According to r²SCAN, Cd on the Zn site (Cd(Zn)) in ScCo2ZnGe2 (P-3m1) (1 in 6) has a density of states within about 0.4 eV of the Fermi level of 0.637 states/eV per atom. According to r²SCAN, neutral antisite Nb on the Ru sublattice (Nb(Ru)) in TiNbWRu (Pmmm) (32-atom cell) has a density of states within about 0.4 eV of the Fermi level of 0.662 states/eV per atom.